First-principles data

amorphous Ga-Zn oxide (Ga:Zn = 1:1), Zn atom (bonded to 5 O; 3.91 Å from the defect) at an O vacancy holding one H (charge -1; as H on metal; the missing O was bonded to 2 Ga and 2 Zn; nearest metals Ga at 1.7 Å, Zn at 2.1 Å, Ga at 2.3 Å, Zn at 2.4 Å and Zn at 2.8 Å); r2SCAN (remark: such values missed their lab check; a learned potential made the glass; it may ionize in a larger cell; metals trap two of the electrons); electric quadrupole interaction constant C_Q(⁶⁷Zn) 13.0 MHz; quadrupole asymmetry parameter η 0.70
C (carbon) (Fd-3m), substitutional Hg, charge 0, spin 1, about C2v symmetry, nucleus: C with 4 C at 1.52 to 1.55 Å, 2.28 Å from the atom with the most spin, mean of 6 alike; HSE06; ¹³C hyperfine tensor eigenvalue with the smallest absolute value 14.0 MHz; ¹³C hyperfine principal value A<sub>2</sub> (intermediate in magnitude) 14.1 MHz; largest-magnitude principal component of the carbon-13 HFC tensor 20.8 MHz; core polarisation term of the ¹³C isotropic HFCC -1.98 MHz
the reaction CHCHCCHCHCHO* + O* → CHCHCCHCHCO* + OH* on Rh(100); r²SCAN+rVV10//rev-vdW-DF2 (remark: the same calculation in rev-vdW-DF2 missed its lab check); energy barrier measured from the isolated adsorbed reactants 1.30 eV
ordinary bond between two As atoms in the near-interface region of Al<sub>2</sub>O<sub>3</sub> on (001)-oriented, As-terminated In<sub>0.5</sub>Ga<sub>0.5</sub>As, 1.2 Å into the In0.5Ga0.5As from interface 2, the lower As-terminated (001) face of In0.5Ga0.5As against Al2O3, total charge 0, reaction: among the atoms of As-As + HF, a step that breaks As-H, As-As and Al-F and forms As-As, As-H, Al-O, Al-F, O-Al and Al-F; HSE06 (remark: one path at one site in one model; a more direct path may be much lower; not checked against measurements); transition-state energy relative to the isolated neutral site and gas-phase HF 0.48 eV
Si(100)-(2×1):H,OH with one of each on every dimer and all OH along the same edge of the row, surface Si atom (bonded to O and 2 Si, and to I of the adsorbate; 0.8 Å below the adsorbate-free surface's top heavy atom) beside reacted HI (split into I (on Si) and H (on Si)), adsorption density 0.85 nm⁻²; r²SCAN+rVV10 (remark: the surface is metastable, as it has a lower form; other products may be lower); length of the Si–O bond 1.65 Å; shortest Si-Si bond distance 2.40 Å; longest Si-Si bond distance 2.41 Å; surface–adsorbate Si–I bond length 2.53 Å
interstitial Co in amorphous SnO<sub>2</sub>, charge state +3, averaged over cells; r2SCAN (remark: a learned potential made the glass); Q<sub>Bader</sub>(Co) at the saddle point of the migration path 1.56 e; total magnetic moment at the transition state of migration 3 μB; nearest-neighbor distance of Co at the transition state of migration 1.81 Å; network deformation energy of the glass in the activated state of the diffusion hop 5.73 eV
Ta<sub>2</sub>C (ditantalum carbide) (P-3m1), N at an interstitial site, most favorable position, N surrounded by 6 Ta and 2 C atoms, with respect to N in gaseous N<sub>2</sub>; r²SCAN+rVV10 on rescaled r²SCAN geometries (remark: not checked against measurements); dissolution energy neglecting zero-point vibrations -1.33 eV; ΔE<sub>sol</sub> (with r2SCAN ZPE correction) -1.30 eV
hydroxylated monoclinic HfO2(-111), with 2.3 terminal OH and 2.3 bridging OH per nm², reaction O-ZrCl3* + H2O → O-ZrCl2(OH)* + HCl (co-reactant's ligand exchange; following O-H* + ZrCl4 → O-ZrCl3* + HCl; the grafted Zr is bonded to two O and one OH of the surface), 1.31 nm² cell; r²SCAN+rVV10; ΔZPE (adsorbed reactants → transition state) -0.15 eV; zero-point vibrational energy (ZPVE) correction to the transition state energy with respect to the isolated reactants -0.04 eV; ΔZPE of adsorption prior to reaction 0.11 eV; vibrational zero-point energy of the separated products relative to the separated reactants -0.09 eV
CH3CH(CH2)CH3 adsorbed on Al-terminated θ-CuAl2(001) precovered with 2.7 (Cp) per nm², supercell area of 1.83 nm²; rev-vdW-DF2 (remark: the layer rearranges into a higher form than its reference, and a lower one may exist); d(C_ads–Al_surf), shortest 2.03 Å; maximum C-C bond length within the adsorbate 1.54 Å
GaAs (gallium(III) arsenide), Si–vacancy defect pair (Si<sub>Ga</sub>–Va<sub>Ga</sub>), charge 0, spin 1, about C1 symmetry, nucleus: As with 4 Ga at 2.45 to 2.48 Å, 4.02 Å from the atom with the most spin; PBEsol on HSE06 geometries (remark: the ground state is unsure); arsenic-75 quadrupolar coupling constant C<sub>Q</sub> 9.44 MHz; spin-up minus spin-down electron count in the atom's Voronoi cell 0.040 electrons
bridged organosilica glass (SiCOH) with 25% CH<sub>2</sub> and 75% O bridges (simulated as Si<sub>32</sub>C<sub>16</sub>O<sub>48</sub>H<sub>32</sub>), reaction Si-O + H2S → Si-SH + H-O of one molecule with one Si-O bond, one 1.63 Å bond taken as typical, in a 144° Si–O–Si linkage with 4 O on the attacked Si and 2 Si on the leaving-group O, on reaching the transition state; r²SCAN+rVV10 (remark: the glass is a bond-switching model); imaginary wavenumber ν̃‡ with the spectator glass atoms fixed 102 cm^-1; leaving-group distance d(Si–O_lg) at the attacked Si 2.04 Å; distance between the attacked Si and the S of the molecule 2.32 Å; S(molecule)–H(transferred) distance 2.22 Å; O(leaving)–H(transferred) distance 0.98 Å
orthorhombic antipolar Hf<sub>0.5</sub>Zr<sub>0.5</sub>O<sub>2</sub> (space group No. 61, Pbca) containing calcium on 6.25% of its cation sites and charge-balancing oxygen vacancies on 3.12% of its O sites, ε<sub>xx</sub> = ε<sub>yy</sub> = -2% referred to the polar phase's (001) plane, this phase's own lowest-energy orientation, one SQS realization, Hf<sub>15</sub>Zr<sub>15</sub>Ca<sub>2</sub>O<sub>62</sub>; LDA (remark: not checked against measurements); short lattice constant of the pseudocubic cell 4.902 Å; intermediate pseudocubic lattice parameter 5.097 Å; largest pseudocubic lattice parameter 5.222 Å
α-Ga2O3 (R-3c) with Ge on 1.56% of the Ga sites (6.5×10²⁰ cm⁻³), periodic array of neutral dopants, at the undoped r2SCAN lattice, no spin-orbit coupling; TASK on r²SCAN geometries (remark: not checked against measurements); rms electron–impurity matrix element times supercell volume at momentum transfer 0.59 Å⁻¹, 1.04 eV from the band edge 90 eV Å³
reaction MoH2Cp2* → MoH2(Cp)* + (Cp)* on Mo(110) precovered with 11.4 NH per nm², supercell area of 1.75 nm²; harmonic transition-state theory on optB88-vdW//rev-vdW-DF2 (remark: the same calculation in rev-vdW-DF2 missed its lab check on clean surfaces' barriers; may be too fast, as any rise to the separated fragments isn't counted); log10 of the reactive sticking coefficient at 300 °C, neglecting site blocking by the layer -13.0
amorphous InGaZnO_x (In/Ga/Zn molar ratio 4/1/1), O atom (neighbours Ga at 1.85 Å (which has 4 O), In at 2.06 Å (5 O), In at 2.14 Å (5 O); 2.33 Å from the defect) at an O vacancy (charge +2; the missing O was bonded to 2 In and 1 Ga; nearest metals In at 2.5 Å, Ga at 2.6 Å, In at 2.6 Å, In at 3.2 Å and In at 3.5 Å); HSE06 on r²SCAN geometries (remark: such values missed their lab check; a learned potential made the glass); ¹⁷O NMR quadrupolar coupling parameter C_Q 5.86 MHz; quadrupole asymmetry parameter η 0.13
pristine GaN(10-10), ordered monolayer of the carboxylic acid C13H23F3O2 (R-COOH → RCOO* + H*, R = 12,12,12-trifluorododecyl, H* on a surface anion), coverage 4.06 molecules nm⁻², 2 per surface cell; r²SCAN+rVV10 on rev-vdW-DF2 geometries (remark: this kind of calculation missed its lab check; such changes were mostly too negative); coating-induced vacuum level shift without band bending 0.26 eV